Relaxed structures from a DFT study of an O vacancy near the interface of SiO2 on the polar faces of Al0.25Ga0.75N

They can include metastable forms and reference structures, such as a clean host or a free molecule. Learned potentials proposed many of the starting structures, and made any amorphous part.

A reaction's end (Al20Ga59H7N75O72Si33, net moment 1 μB), relaxed in HSE06 under constraints:
266
Lattice="11.4786 0 0 -0.4415 11.4701 0 0.8757 -0.6175 24.9292" pbc="T T T"
N 8.499 7.179 0.487
N 2.305 8.837 0.455
N 4.621 11.069 0.595
N 9.404 4.158 0.694
N 3.298 5.718 0.727
N 0.164 6.445 0.717
N 5.426 7.935 0.694
N 6.241 4.894 0.751
N 1.883 0.418 0.875
N 10.371 1.137 0.942
N 7.224 1.906 0.878
N 1.036 3.393 0.86
N 10.757 9.565 0.85
N 7.781 10.324 0.855
N 4.136 2.694 0.961
Ga 10.296 7.713 1.237
Ga 4.096 9.302 1.22
Ga 3.744 0.849 1.324
Ga 11.156 4.699 1.347
Ga 8.03 5.411 1.253
Ga 1.924 7.034 1.275
Ga 7.223 8.511 1.308
Al 1.056 10.065 1.282
Ga 6.79 0.086 1.358
Ga 9.011 2.395 1.416
Ga 2.79 3.974 1.431
Al 5.022 6.176 1.38
Al 9.487 10.856 1.441
Al 0.593 1.655 1.466
Ga 5.909 3.173 1.507
N 8.036 5.45 3.243
N 10.276 7.72 3.216
N 4.109 9.227 3.223
N 1.105 9.982 3.202
N 6.774 0.088 3.308
N 3.728 0.854 3.294
N 0.628 1.643 3.328
N 11.171 4.69 3.291
N 5.008 6.219 3.281
N 1.974 7.013 3.261
N 7.162 8.483 3.258
N 9.445 10.793 3.314
N 8.974 2.405 3.358
N 5.911 3.206 3.418
N 2.81 3.998 3.365
Ga 1.951 0.326 3.879
Ga 10.325 1.122 3.93
Ga 4.123 2.655 3.95
Ga 1.032 3.436 3.948
Ga 9.392 4.211 3.927
Al 6.322 4.976 3.922
Al 3.264 5.749 3.911
Ga 0.166 6.482 3.877
Ga 8.515 7.222 3.895
Al 5.425 7.988 3.866
Al 2.386 8.758 3.884
Ga 10.785 9.5 3.861
Ga 7.661 10.272 3.916
Ga 4.575 11.019 3.922
Ga 7.21 1.872 3.972
N 1.94 0.335 5.825
N 6.327 4.971 5.818
N 3.235 5.753 5.814
N 8.524 7.244 5.848
N 5.416 8.024 5.779
N 2.406 8.736 5.812
N 10.777 9.509 5.81
N 10.32 1.108 5.865
N 7.191 1.835 5.906
N 4.114 2.645 5.889
N 0.996 3.44 5.879
N 9.443 4.212 5.873
N 0.188 6.449 5.852
N 7.624 10.305 5.874
N 4.598 11.004 5.887
Al 1.93 6.979 6.422
Ga 9.432 10.776 6.446
Al 6.766 0.082 6.484
Ga 3.699 0.836 6.48
Ga 0.618 1.617 6.469
Ga 8.983 2.394 6.454
Ga 5.898 3.183 6.486
Ga 2.781 3.955 6.455
Al 11.185 4.693 6.452
Ga 8.082 5.461 6.514
Ga 5.013 6.245 6.499
Ga 10.305 7.741 6.458
Ga 7.175 8.504 6.495
Al 4.144 9.249 6.451
Ga 1.057 10.027 6.453
N 11.185 4.659 8.336
N 1.933 6.956 8.327
N 6.759 0.098 8.382
N 3.673 0.875 8.437
N 0.65 1.568 8.413
N 8.978 2.377 8.373
N 5.867 3.219 8.44
N 2.811 3.912 8.39
N 10.278 7.764 8.404
N 4.179 9.223 8.366
N 1.067 10.084 8.419
N 9.439 10.758 8.384
N 8.039 5.437 8.465
N 5.063 6.239 8.494
N 7.134 8.474 8.461
Al 4.118 2.669 8.936
Ga 0.119 6.456 8.933
Ga 2.383 8.755 8.919
Al 1.954 0.358 9.043
Ga 10.309 1.094 8.965
Ga 7.209 1.9 9.019
Ga 1.033 3.381 9.031
Ga 9.417 4.157 9.014
Ga 3.279 5.676 9.027
Ga 7.658 10.274 9
Ga 4.562 11.029 9.026
Al 6.324 4.943 9.128
Ga 8.514 7.233 9.101
Ga 10.779 9.529 9.074
Al 5.423 7.999 9.151
N 4.088 2.713 10.774
N 10.297 1.105 10.867
N 9.435 4.094 10.925
N 0.156 6.478 10.855
N 2.358 8.679 10.857
N 7.692 10.281 10.919
N 1.987 0.371 10.995
N 7.255 1.9 10.967
N 0.991 3.295 10.976
N 3.205 5.71 11.012
N 8.534 7.234 11.041
N 4.526 11.005 11.022
N 6.323 4.918 11.083
N 5.341 8.065 11.147
N 10.827 9.569 11.074
Al 1.877 6.942 11.169
Ga 6.791 0.102 11.522
Ga 3.793 0.984 11.471
Al 0.544 1.524 11.548
Al 9.022 2.356 11.544
Ga 11.2 4.662 11.513
Ga 9.432 10.821 11.529
Ga 5.824 3.073 11.572
Ga 2.747 3.878 11.644
Ga 1.173 10.035 11.585
Ga 8.164 5.397 11.657
Ga 10.332 7.727 11.731
Ga 7.218 8.531 11.684
Al 3.935 9.315 11.67
Ga 4.981 6.196 11.787
O 5.099 2.008 13.034
O 2.642 9.689 13.143
O 11.702 0.914 13.156
O 9.315 2.117 13.234
H 2.794 3.757 13.167
O 11.394 5.145 13.246
O 6.924 -0.092 13.29
H 10.541 7.839 13.25
O 8.708 5.258 13.372
O 7.52 8.905 13.454
O 5.024 5.967 13.607
O 9.068 11.029 13.742
Si 10.293 1.063 13.945
Si 7.486 10.395 14.043
Si 10.096 5.233 14.179
Si 5.23 2.283 14.641
O 3.389 7.675 14.588
Si 2.998 9.224 14.721
O 6.409 3.413 14.79
Si 4.194 6.31 14.941
O 4.331 10.083 14.952
O 3.76 2.721 15.153
O 10.185 3.99 15.203
O 3.008 5.226 15.214
O 10.108 6.536 15.177
O 10.648 1.448 15.471
O 5.637 1.027 15.553
O 6.896 10.454 15.562
O 1.181 3.219 15.659
Si 2.705 3.75 15.807
O 7.782 5.553 15.912
O 1.905 9.34 15.915
Si 5.36 10.93 15.861
Si 11.096 2.939 15.986
Si 7.157 4.04 16.088
O 5.098 6.497 16.314
Si 8.965 6.639 16.296
O 8.636 8.229 16.544
O 8.184 2.979 16.739
O 10.986 9.457 16.753
O 5.977 4.217 17.19
Si 1.029 9.173 17.316
O 2.975 3.82 17.377
Si 9.494 9.324 17.393
O 4.886 10.618 17.364
O 10.671 3.051 17.556
H 3.656 8.178 17.605
O 8.668 10.707 17.635
Si 5.627 5.719 17.674
O 9.504 6.16 17.748
Si 9.122 2.947 18.069
O 1.48 10.415 18.304
O 6.954 6.246 18.497
Si 3.103 4.672 18.72
O 4.419 5.625 18.731
O 1.844 5.697 18.825
Si 5.387 -0.386 18.908
Si 8.508 0.027 18.946
O 8.951 1.565 18.86
Si 8.467 5.754 18.928
O 9.838 8.866 18.91
O 6.93 -0.037 19.141
O 4.523 0.98 19.105
O 8.632 4.143 19.062
Si 1.356 7.226 19.145
Si 1.697 -0.383 19.778
O 3.295 3.486 19.804
O 4.45 9.819 19.812
O 2.105 1.176 19.904
O 2.585 7.929 19.944
Si 3.563 1.907 20.054
O 11.59 6.958 20.207
Si 9.952 9.838 20.212
O 11.194 10.859 20.174
O 8.938 6.477 20.287
O 8.661 10.785 20.276
Si 3.271 9.17 20.722
O 2.157 10.33 20.882
Si 10.212 7.141 21.041
O 10.054 8.725 21.356
O 4.313 1.928 21.486
O 5.778 -0.223 22.098
O 3.639 8.651 22.223
Si 5.223 1.194 22.584
O 10.115 6.475 22.554
O 5.368 4.233 23.223
O 6.142 8.655 23.181
O 11.483 4.29 23.299
O 1.57 7.316 23.259
O 10.208 1.929 23.39
O 6.419 1.968 23.362
O 8.788 4.118 23.397
O 2.768 4.712 23.353
O 7.405 6.271 23.396
O 1.543 0.87 23.517
Ga 6.017 10.399 23.528
O 8.206 -0.557 23.586
O 4.678 6.633 23.56
O 8.733 8.335 23.581
Si 2.72 8.377 23.553
O 10.335 10.354 23.646
O 4.116 0.687 23.731
Ga 7.022 3.733 23.727
Ga 1.204 5.576 23.691
Si 8.967 6.75 23.67
O 2.039 9.864 23.69
Si 10.215 3.471 23.807
Si 6.158 7.25 23.847
Ga 11.278 0.598 23.892
Si 4.215 5.094 23.855
Si 2.723 -0.05 24.045
Si 8.863 9.859 24.017
H 8.067 1.258 24.784
H 1.938 2.756 24.766
H 11.577 9.045 24.761
H 5.107 2.108 24.877

A reaction's end (Al20Ga59H7N75O72Si33, net moment 1 μB), relaxed in HSE06:
266
Lattice="11.4786 0 0 -0.4415 11.4701 0 0.8757 -0.6175 24.9292" pbc="T T T"
N 2.276 8.822 0.442
N 8.447 7.185 0.522
N 4.601 11.044 0.605
N 9.371 4.145 0.689
N 3.266 5.694 0.734
N 0.128 6.427 0.704
N 5.385 7.915 0.711
N 6.212 4.876 0.756
N 10.736 9.548 0.84
N 7.76 10.299 0.843
N 1.86 0.387 0.86
N 10.348 1.115 0.928
N 7.2 1.888 0.877
N 1.008 3.374 0.852
N 4.108 2.677 0.964
Ga 10.268 7.699 1.233
Ga 4.061 9.283 1.225
Ga 3.721 0.83 1.315
Ga 11.127 4.681 1.335
Ga 7.998 5.393 1.258
Ga 1.89 7.015 1.26
Ga 7.179 8.504 1.333
Al 1.032 10.043 1.282
Ga 6.774 0.07 1.354
Al 0.571 1.633 1.449
Ga 8.989 2.378 1.402
Ga 2.759 3.953 1.434
Al 4.99 6.151 1.387
Al 9.464 10.837 1.43
Ga 5.884 3.152 1.507
N 8.012 5.438 3.243
N 1.95 7.001 3.25
N 10.252 7.708 3.209
N 4.084 9.215 3.224
N 1.082 9.969 3.197
N 6.755 0.078 3.301
N 3.706 0.843 3.286
N 0.608 1.631 3.313
N 8.954 2.395 3.345
N 11.148 4.678 3.281
N 4.984 6.205 3.284
N 7.134 8.475 3.269
N 9.423 10.781 3.302
N 5.889 3.194 3.415
N 2.786 3.985 3.364
Ga 1.93 0.316 3.868
Ga 10.304 1.113 3.913
Ga 4.102 2.644 3.943
Ga 1.008 3.425 3.938
Ga 9.371 4.199 3.92
Al 6.299 4.964 3.921
Al 3.239 5.737 3.905
Ga 0.143 6.469 3.865
Ga 8.492 7.209 3.89
Al 5.399 7.975 3.867
Al 2.362 8.744 3.877
Ga 10.76 9.488 3.851
Ga 7.64 10.266 3.911
Ga 4.554 11.009 3.912
Ga 7.191 1.864 3.963
N 1.922 0.331 5.813
N 10.3 1.107 5.848
N 6.309 4.964 5.814
N 3.217 5.745 5.807
N 0.17 6.442 5.838
N 8.505 7.234 5.839
N 5.399 8.014 5.774
N 2.387 8.727 5.802
N 10.756 9.502 5.797
N 7.175 1.835 5.896
N 4.099 2.643 5.88
N 0.98 3.438 5.869
N 9.424 4.208 5.866
N 7.606 10.302 5.862
N 4.583 11.001 5.876
Ga 0.596 1.617 6.449
Ga 8.964 2.391 6.447
Ga 2.767 3.95 6.448
Al 11.166 4.688 6.442
Al 1.911 6.969 6.409
Ga 10.285 7.73 6.441
Al 4.128 9.245 6.433
Ga 1.038 10.02 6.431
Ga 9.414 10.776 6.425
Al 6.753 0.083 6.468
Ga 3.685 0.836 6.462
Ga 5.88 3.18 6.487
Ga 8.061 5.454 6.513
Ga 4.996 6.236 6.496
Ga 7.161 8.498 6.48
N 11.17 4.661 8.325
N 1.919 6.947 8.311
N 4.17 9.223 8.342
N 6.755 0.11 8.36
N 3.663 0.882 8.417
N 0.632 1.577 8.389
N 8.963 2.382 8.365
N 5.852 3.225 8.442
N 2.805 3.911 8.385
N 10.261 7.755 8.385
N 7.13 8.476 8.44
N 1.049 10.081 8.396
N 9.424 10.766 8.357
N 8.018 5.434 8.466
N 5.052 6.236 8.488
Ga 10.295 1.098 8.95
Al 4.11 2.672 8.943
Ga 0.105 6.454 8.924
Ga 2.373 8.747 8.878
Al 1.937 0.365 8.987
Ga 7.195 1.911 9.02
Ga 1.024 3.389 9.015
Ga 9.403 4.161 9.009
Ga 3.27 5.676 9.024
Ga 10.747 9.524 9.03
Ga 7.647 10.279 8.975
Ga 4.561 11.036 8.986
Al 6.307 4.943 9.149
Ga 8.5 7.229 9.092
Al 5.422 8 9.123
N 4.084 2.704 10.791
N 0.147 6.481 10.847
N 2.352 8.682 10.816
N 1.967 0.373 10.931
N 10.295 1.116 10.85
N 9.426 4.106 10.918
N 7.689 10.294 10.886
N 7.247 1.924 10.968
N 0.996 3.31 10.955
N 3.199 5.718 11.009
N 8.526 7.233 11.033
N 10.793 9.565 11.022
N 4.542 11.024 10.965
N 6.299 4.928 11.125
N 5.358 8.077 11.091
Al 1.868 6.947 11.154
Ga 3.767 0.955 11.405
Ga 1.133 10.036 11.408
Ga 6.795 0.116 11.49
Al 0.546 1.546 11.507
Al 9.021 2.369 11.537
Ga 11.194 4.663 11.506
Ga 9.423 10.835 11.519
Ga 5.809 3.07 11.632
Al 3.974 9.323 11.601
Ga 2.743 3.883 11.655
Ga 8.159 5.402 11.674
Ga 10.32 7.728 11.717
Ga 7.22 8.547 11.656
Ga 4.963 6.241 11.796
O 2.934 9.683 13.045
O 11.768 0.985 13.131
O 5.087 2.086 13.126
O 9.36 2.159 13.222
H 2.803 3.773 13.181
O 11.41 5.105 13.244
H 10.552 7.849 13.232
O 6.988 -0.028 13.257
O 8.734 5.267 13.382
O 7.563 8.954 13.412
O 4.913 6.293 13.626
O 9.146 11.062 13.628
Si 10.357 1.106 13.908
Si 7.564 10.451 13.981
Si 10.123 5.213 14.192
Si 3.16 9.406 14.645
Si 5.247 2.327 14.736
O 6.443 3.451 14.833
O 3.231 7.826 14.939
O 4.592 10.062 14.916
Si 4.134 6.471 15.026
O 10.198 3.985 15.239
O 3.036 5.281 15.207
O 10.18 6.521 15.181
O 10.686 1.448 15.447
O 3.823 2.806 15.362
O 1.961 10.058 15.516
O 7.094 10.574 15.527
O 5.67 1.039 15.62
O 1.203 3.237 15.694
Si 2.7 3.849 15.891
O 7.85 5.583 15.944
Si 5.539 10.945 15.87
Si 11.117 2.928 16.011
Si 7.194 4.081 16.125
Si 9.063 6.648 16.324
O 5.123 6.593 16.351
O 10.966 9.862 16.442
O 8.802 8.252 16.544
O 8.176 2.98 16.784
Si 1.068 9.711 16.839
O 6 4.296 17.2
H 1.345 8.327 17.247
Si 9.646 9.427 17.293
O 5.16 10.467 17.359
O 2.756 4.123 17.465
O 10.661 2.968 17.581
Si 5.681 5.805 17.683
O 8.721 10.701 17.663
O 9.573 6.144 17.777
Si 9.113 2.898 18.111
O 1.483 10.706 18.067
O 7.027 6.288 18.506
O 10.239 8.938 18.733
O 4.485 5.692 18.755
O 8.88 1.522 18.918
Si 3.392 4.5 18.877
Si 8.521 5.744 18.942
Si 8.623 -0.067 19.031
Si 5.151 10.724 18.952
O 8.662 4.128 19.087
O 4.696 0.564 19.21
O 7.093 -0.371 19.34
O 4.063 3.157 19.41
Si 1.868 -0.345 19.639
Si 1.49 6.512 19.652
O 4.615 9.393 19.736
O 2.308 1.199 19.865
O 2.238 5.077 19.851
Si 3.858 1.689 19.996
O 2.524 7.711 20.013
Si 10.241 9.766 20.137
O 11.427 10.847 20.199
O 8.99 6.463 20.308
O 8.933 10.689 20.276
O 11.679 6.422 20.648
Si 3.334 8.957 20.648
O 2.377 10.25 20.602
Si 10.265 6.983 21.157
O 10.323 8.597 21.237
O 4.406 1.87 21.496
O 5.772 -0.297 22.119
O 3.621 8.572 22.206
Si 5.259 1.129 22.618
O 10.058 6.414 22.674
O 6.106 8.611 23.196
O 5.326 4.153 23.252
O 11.461 4.241 23.296
O 1.533 7.296 23.269
O 6.444 1.904 23.404
O 10.181 1.893 23.396
O 8.749 4.061 23.389
O 2.732 4.676 23.366
O 7.365 6.241 23.438
O 1.536 0.854 23.512
O 8.705 8.335 23.522
Si 2.69 8.355 23.533
O 8.182 -0.572 23.592
O 4.653 6.575 23.559
O 2.037 9.856 23.625
Ga 6.004 10.346 23.557
O 10.318 10.329 23.626
O 4.117 0.659 23.744
Ga 6.997 3.688 23.738
Ga 1.165 5.547 23.669
Si 8.902 6.757 23.73
Si 10.182 3.439 23.801
Ga 11.269 0.571 23.873
Si 4.182 5.043 23.864
Si 6.111 7.211 23.869
Si 2.714 -0.072 24.031
Si 8.844 9.846 24.004
H 11.558 9.025 24.749
H 8.032 1.242 24.782
H 1.917 2.745 24.758
H 5.073 2.099 24.881
